Compound, Symmetry, Theory, Result
CsAsO2, Ama2, "r2SCAN, harmonic", lowest optical phonon at Γ (negative if imaginary) by r2SCAN 34 cm⁻¹; highest phonon at Γ without the LO shift by r2SCAN 839 cm⁻¹; lowest phonon among the waves that double the cell (negative if imaginary) by r2SCAN -7 cm⁻¹; top of the phonon spectrum by r2SCAN 851 cm⁻¹
CaP₅, P2₁/m, r2SCAN meta-GGA, formation energy -0.5 eV per atom
Na3Al(PO4)2, P-4c2, r2SCAN+rVV10, density 2.45 g/cm³; energy above competing phases 63 meV/atom; cohesive energy 5.25 eV/atom
V₂OBr₄, C2/m, r2SCAN+rVV10, formation energy -1.6 eV per atom